Task: estimate the harmonic transition-state theory on optB88-vdW//rev-vdW-DF2 result for the Langmuir–Hinshelwood step BH3* + Cl* → BH2* + HCl* on the (111) surface of Rh precovered with 4.0 Cl per nm² (lateral cell area: 1.01 nm²) (remark: the same calculation in rev-vdW-DF2 missed its lab check on clean surfaces' barriers; only an estimate, as no saddle converged).
Answer: log10 of the forward rate constant in s⁻¹ (200 °C, per site at unit coverages) 3.7, log10 of the forward rate constant in s⁻¹ (300 °C, per site at unit coverages) 5.4 and log10 of the forward rate constant in s⁻¹ (400 °C, per site at unit coverages) 6.7

Task: estimate the RPBE//r2SCAN+rVV10 result for the etch step F2(g) → F (on a further Si) + F (on its neighbour Ge and a further Si), with the surface's Ge-Si parted (the first reaction of F2 near the Ge-Ge back bond of (*Ge)2GeF2; once the site has reacted with 1 F2) on F-terminated Si0.5Ge0.5(100)-(2×1) surface with one F per dimer atom (A = 1.22 nm² per surface cell) (remark: not checked against measurements; one random arrangement of the alloy).
Answer: adsorption energy before reaction (negative if bound) 0.21 eV and reaction energy (from the separated reactants to the product) -4.90 eV